Calculated properties

According to hybrid DFT (HSE06), charge-compensated Nd-doped tetragonal ZrO2 (P42/nmc) with Nd on 18.8% of cation sites and vacancies on 4.69% of O sites (stress-free, one quasi-random Zr26Nd6O61 cell) (remark: not checked against measurements; the tetragonal cell is distorted, and is tetragonal only on average; nearer to cubic than to tetragonal; 4f levels left out) has a computed E_gap (counting any defect levels) of 5.33 eV.